First-principles data

compound & case & theory & remark & result \\
\hline
clean TiN(100) surface & reaction [C5H7O2]* + Mo(C6H6)2 → [C5H7O2]Mo(C6H6)* + C6H6 at a full inhibitor layer of acetylacetone (enol) (bound by Hacac → C5H7O2* + ½ H2; 3.4 per nm²), less one molecule per cell,, 1.78 nm² surface unit cell, gas-phase pressure of 10 Pa & transition-state theory on optB88-vdW//r2SCAN+rVV10 & not checked against measurements; from a constrained structure, not a true saddle; its electronic state is in doubt; the top may be a constrained point on the way into the layer; with estimated vibrations & Arrhenius activation energy at 250 °C, relative to the adsorbed state 1.61 eV; log10 of the forward rate constant from the adsorbed state (s⁻¹) at 250 °C -2.8 \\
amorphous SiO$_2$ surface bearing 4.1 OH groups per nm² & reaction O-H* + Hf(NMe2)4 → O-Hf(NMe2)3* + HNMe2 (Hf(NMe2)4 = tetrakis(dimethylamido)hafnium) at a full inhibitor layer of 2,2,6,6-tetramethyl-3,5-heptanedione (enol) (bound by Hthd + OH* → C11H19O2* + H2O; 1.4 per nm²), less one molecule per cell,, 1.45 nm² surface unit cell, gas-phase pressure of 10 Pa & transition-state theory on r2SCAN+rVV10 & not checked against measurements; from a constrained structure, not a true saddle; one patch of a glass that a learned potential made; the slab has a lower form; with estimated vibrations & Arrhenius activation energy at 250 °C, relative to the adsorbed state 0.14 eV; lg(A/s⁻¹) for the forward reaction of the adsorbed reactant, T = 250 °C 13.1; log10 of the forward rate constant from the adsorbed state (s⁻¹) at 250 °C 11.7; log10 of the reactive sticking coefficient at 250 °C -0.4 \\
amorphous Al$_2$O$_3$ surface bearing 7.2 OH groups per nm² & reaction Mo(CO)6 → Mo(CO)5* + CO at a full inhibitor layer of 2,2,6,6-tetramethyl-3,5-heptanedione (enol) (bound by Hthd + OH* → C11H19O2* + H2O; 1.8 per nm²), less one molecule per cell,, 1.11 nm² surface unit cell, gas-phase pressure of 10 Pa & transition-state theory on r2SCAN+rVV10 & not checked against measurements; one patch of a glass that a learned potential made; the slab has a lower form; with estimated vibrations & Arrhenius activation energy at 250 °C, relative to the adsorbed state 1.12 eV; lg(A/s⁻¹) for the forward reaction of the adsorbed reactant, T = 250 °C 11.8; log10 of the forward rate constant from the adsorbed state (s⁻¹) at 250 °C 0.9; log10(k$_{rev}$/s⁻¹) at 250 °C 6.0; log10 of the reactive sticking coefficient at 250 °C -9.4 \\
W (110), bare & reaction Hf(NMe2)4 → C8H23HfN4* + H* (by C-H scission; Hf(NMe2)4 = tetrakis(dimethylamido)hafnium) at a full inhibitor layer of trimethylamine (bound by NMe3 → C3H8N* + ½ H2; 3.4 per nm²), less one molecule per cell,, 1.48 nm² surface unit cell, gas-phase pressure of 10 Pa & transition-state theory on optB88-vdW//r2SCAN+rVV10 & not checked against measurements; with estimated vibrations & Arrhenius activation energy at 250 °C, relative to the adsorbed state 1.02 eV; log10 of the forward rate constant from the adsorbed state (s⁻¹) at 250 °C -1.4; log10(k$_{rev}$/s⁻¹) at 250 °C -0.5; log10 of the reactive sticking coefficient at 250 °C -11.8 \\
amorphous HfO$_2$ surface bearing 6.7 OH groups per nm² & reaction O-H* + Hf(OtBu)4 → O-Hf(OtBu)3* + tBuOH (Hf(OtBu)4 = tetrakis(tert-butoxo)hafnium) at a full inhibitor layer of bis(dimethylamino)dimethylsilane (bound by SiMe2(NMe2)2 + H* → SiC4H12N* + C2H7N; 1.7 per nm²), less one molecule per cell,, 1.19 nm² surface unit cell, gas-phase pressure of 10 Pa & transition-state theory on HSE06-D3(BJ)//r2SCAN+rVV10 & not checked against measurements; crowded by its periodic images; one patch of a glass that a learned potential made; with estimated vibrations & Arrhenius activation energy at 250 °C, relative to the adsorbed state 0.39 eV; log10 of the forward rate constant from the adsorbed state (s⁻¹) at 250 °C 5.8 \\
amorphous Si$_3$N$_4$ with surface densities of 4.3 NH$_2$ and 4.3 NH per nm² & reaction N-H* + MoCl5 → N-MoCl4* + HCl at a full inhibitor layer of 2,2,6,6-tetramethyl-3,5-heptanedione (enol) (bound by Hthd + NH2* → C11H19O2* + NH3; 1.7 per nm²), less one molecule per cell,, 1.16 nm² surface unit cell, gas-phase pressure of 10 Pa & transition-state theory on rev-vdW-DF2//r2SCAN+rVV10 & not checked against measurements; an unconfirmed saddle; its edge-sharing tetrahedra may be unusually reactive; one patch of a glass that a learned potential made; the adsorbed precursor is ionized, so this holds only at about one per cell; the reference layer relaxed to a lower form; the slab has a lower form; with estimated vibrations & Arrhenius activation energy at 400 °C, relative to the adsorbed state 0.08 eV; log10 of the forward rate constant from the adsorbed state (s⁻¹) at 400 °C 9.9 \\
bare Ru(0001) & reaction RuCp2 → C10H9Ru* + H* (by C-H scission; RuCp2 = bis(cyclopentadienyl)ruthenium) at a full inhibitor layer of butylphosphonic acid (bound by BuPO3H2 → PC4H10O3* + ½ H2; 5.7 per nm²), 1.57 nm² cell, gas at 10 Pa & transition-state theory on r2SCAN+rVV10 & not checked against measurements; a structure isn't fully relaxed; an inhibitor lifts off the surface, over an unknown barrier; from a constrained structure, not a true saddle; includes a rearrangement of the surface; the inhibitors move aside, over an unknown barrier; the reference layer relaxed to a lower form; with estimated vibrations & Arrhenius activation energy at 250 °C, relative to the adsorbed state 5.06 eV; lg(A/s⁻¹) for the forward reaction of the adsorbed reactant, T = 250 °C 12.1; log10 of the forward rate constant from the adsorbed state (s⁻¹) at 250 °C -36.7; log10 of the reactive sticking coefficient at 250 °C -47.6 \\
amorphous Ta2O5 with 4.7 OH per nm² & reaction O-H* + MoO2Cl2 → O-MoO2Cl* + HCl, 1.27 nm² cell, gas at 10 Pa & transition-state theory on r2SCAN+rVV10 & this method missed its lab check on sticking probabilities; a higher saddle may lie on the way; a lower path may exist; a proton moves first, over the path's highest saddle; includes a surface proton's move; one patch of a glass that a learned potential made; other bonds change too; the slab has a lower form; with estimated vibrations & Arrhenius activation energy at 250 °C, relative to the adsorbed state 0.44 eV; lg(A/s⁻¹) for the forward reaction of the adsorbed reactant, T = 250 °C 12.9; log10 of the forward rate constant from the adsorbed state (s⁻¹) at 250 °C 8.6 \\
Mo (110), bare & reaction BuSH → SBu* + H* (by S-H scission; BuSH = butanethiol), 1.12 nm² surface unit cell, gas-phase pressure of 10 Pa & transition-state theory on rev-vdW-DF2//r2SCAN+rVV10 & this method missed its lab check on sticking probabilities & Arrhenius activation energy at 250 °C, relative to the adsorbed state 0.13 eV; log10 of the forward rate constant from the adsorbed state (s⁻¹) at 250 °C 11.1; log10(k$_{rev}$/s⁻¹) at 250 °C -4.7; log10 of the reactive sticking coefficient at 250 °C 0.0 \\
Cu (111), bare & reaction C5H9O2* + H2O → tBuCOOH + OH* at a full inhibitor layer of pivalic acid (bound by tBuCOOH → C5H9O2* + ½ H2; 3.4 per nm²), 1.48 nm² surface unit cell, gas-phase pressure of 10 Pa & transition-state theory on optB88-vdW//r2SCAN+rVV10 & r2SCAN+rVV10 missed its lab check on layers' densities and losses; a higher saddle may lie on the way & Arrhenius activation energy at 250 °C, relative to the adsorbed state 0.63 eV; log10 of the forward rate constant from the adsorbed state (s⁻¹) at 250 °C 7.6; log10 of the reactive sticking coefficient at 250 °C -5.6 \\